Simulation summary

Calculations on Ta(NH₃)Br₂* isomerization to Ta(HBr)(NH₂)Br* on ε-TaN(10-11) (N termination) with optB88-vdW//rev-vdW-DF2 (remark: this method puts whole depositions too far uphill) yield a ΔEr (each adsorbed species calculated separately) of 1.29 eV.
With optB88-vdW//rev-vdW-DF2, we obtain for the reaction Ti(N(CH3)2)2* → Ti(CH3NCH2)(N(CH3)2)* + H* on Si-terminated TiSi(210) (axes b < c < a) (remark: this method puts whole depositions too far uphill) a ΔEr (each adsorbed species calculated separately) of 0.11 eV.
Calculations on the reaction SiH3* + H* → SiH2* + H2(g) (elimination from an adsorbed fragment; the group's H leaves with the other site's H, and its Si atom bonds to that site) at two neighbouring top atoms (Si-SiH3 and Si-H) on otherwise H-passivated 4H-SiC (0001) surface (periodic cell with a 0.98 nm² cross section) with RPBE//r²SCAN+rVV10 (remark: not checked against measurements) yield a ΔE_rxn (to separated products) of 1.16 eV, a reaction energy (to the adsorbed products, before desorption) of 1.17 eV and an energy change on desorption of the product molecule (adsorbed → gas) of -0.01 eV.
Calculations on the elementary step CHCN* + * → CH* + CN* on Ni(111) with r²SCAN+rVV10//rev-vdW-DF2 (remark: not checked against measurements) yield a ΔEr (each adsorbed species calculated separately) of -0.31 eV.
Calculations on the reaction Rh(cyclo[CCHCHCHCH])(C2H4)2* → Rh(C2H4)2* + cyclo[CCHCHCHCH]* on Si-terminated MnP-type RhSi(011) (axes b < a < c) with r²SCAN+rVV10//rev-vdW-DF2 (remark: this method puts whole depositions too far uphill) yield a ΔEr (each adsorbed species calculated separately) of -0.46 eV.
With optB88-vdW//rev-vdW-DF2, we obtain for the reaction CH3CCH* → CH3CC* + H* on Mo(321) (remark: not checked against measurements) a ΔEr (each adsorbed species calculated separately) of -0.29 eV.
With r²SCAN+rVV10//rev-vdW-DF2, we obtain for the loss of one O atom from adsorbed COOH to the Ru(10-11) surface, leaving COH* and O* (remark: not checked against measurements) a ΔEr (each adsorbed species calculated separately) of -1.06 eV.
With r²SCAN+rVV10, we obtain for the etch step (*Si)SiF3 + F2(g) → *SiF + SiF4(g) (F2 breaking the last Si-Si back bond) on Si(111) with one H on each top Si atom (lateral cell area of 1.15 nm²) (remark: not checked against measurements) a reaction energy at infinite separation of both reactants and products of -7.91 eV.
Calculations on the reaction Si-O + H2 → Si-H + H-O of one molecule with one Si-O bond in porous organosilicate glass (SiCOH) with two methyl groups to three Si (modelled as Si27C18O45H54) (at one 1.62 Å bond picked for a low transition state, with the attacked Si bonded to 3 O and 1 C, and the leaving O to 2 Si at an angle of 136° to the bond) with rev-vdW-DF2 on r²SCAN+rVV10 geometries (remark: the same calculation in r2SCAN+rVV10 missed its lab check on reaction energies; the glass is a bond-switching model) yield an overall reaction energy from the free gas molecule and guest-free glass to the product (negative if downhill) of 1.20 eV.
With r²SCAN+rVV10, we obtain for the reaction Mo(NMe2)4 → Mo(NMe2)3* + NMe2* (Mo(NMe2)4 = tetrakis(dimethylamido)molybdenum) on clean C54-TiSi₂(001) surface (lateral cell area: 1.57 nm²) (remark: not checked against measurements; a structure isn't fully relaxed; other bonds change too; the slab has a lower form) an E(adsorbed products) − E(separated reactants), with the surface annealed of -4.07 eV.
Calculations on the reaction Mo((CH3)3CN)2(N(CH3)2)(NH2)* + H* → Mo((CH3)3CN)2(NH2)* + HN(CH3)2* on Mo/N-terminated β-Mo2N(001) with r²SCAN+rVV10//rev-vdW-DF2 (remark: this method puts whole depositions too far uphill; the program warned about an electronic state) yield a ΔEr (each adsorbed species calculated separately) of 0.79 eV.
With RPBE//rev-vdW-DF2, we obtain for the reaction cyclo[C(CH2CH3)(SiH3)CHCHCHCH]* → (EtCp)* + SiH3* on Si-terminated NiSi2(111) (remark: not checked against measurements) a ΔEr (each adsorbed species calculated separately) of -1.01 eV.